Computed values

We ran DFT-r2SCAN on In4NP2Bi in P3m1 and found that its cell volume per atom is 25.7 Å³/atom.
We ran DFT-HSE06 on Hg2AgBSe2S2 in Pmn21 and found that its crystallographic density Dx is 6.861 g cm⁻³, its mean nearest-neighbor separation is 2.201 angstrom, its cell parameter a is 8.077 angstrom, its lattice constant b is 6.786 angstrom, its c lattice constant is 6.552 angstrom and its average S nearest-neighbor distance is 1.918 angstrom.
We ran DFT-r2SCAN on Zn6CdS7 in R3m and found that its cell volume per atom is 20.3 Å³/atom.
We ran DFT-r2SCAN on ZnMoNb6 in I4/mmm and found that its ρ(300 K) is 54.7 μΩ·cm.
We ran DFT-PBEsol on BaZnCu in P-6m2 and found that its ΔHf is -0.07 eV per atom.
We ran DFT (LDA) on BiTlLi2Br6 in R-3 and found that its ΔHf is -1.32 eV per atom.
We ran DFT-PBEsol on Ba2AuAs in R3m and found that its calculated minimum direct band gap is 0.754 eV.
We ran DFT-HSE06 on AlB3N4 in Pm (uniaxially strained by -0.5% along [001]) and found that its calculated minimum direct band gap is 4.959 eV.
We ran DD-PBE0 on W3MoTe8 in P-6m2 and found that its calculated Eg is 1.38 eV.
When AlGa2InAs4 in I-42m is calculated with WC, the ΔHf is -0.31 eV per atom.
When MgRb2GeO4 in I-4 is calculated with DFT-r2SCAN, the electron effective mass m* is 0.39 m0.
When AlNiGe in F-43m (uniaxially strained by +0.8% along [110]) is calculated with DFT-HSE06, the electronic density of states near the Fermi level (within about 0.2 eV) is 0.271 states/eV per atom, the average Fermi velocity is 11.15 10⁵ m/s, the elastic strain energy is 0.173 meV/atom and the σ_uniaxial (tensile > 0) is 0.926 GPa.